DFT results

TlSbTe2 (R-3m) | r2SCAN+rVV10 | calculated lowest direct bandgap 0.21 eV
LuBiO3 (Cmc21) | r2SCANh | calculated lowest direct bandgap 3.64 eV | volumetric mass density 9.78 g/cm³
TlHfF5 (Cmcm) | hybrid DFT (HSE06) | calculated lowest direct bandgap 5.09 eV
β-sodium manganese(III) oxide | hybrid DFT (HSE06) | calculated lowest direct bandgap 3.65 eV | volumetric mass density 4.23 g/cm³ [experiment: density 4.2 g/cm³ (β)]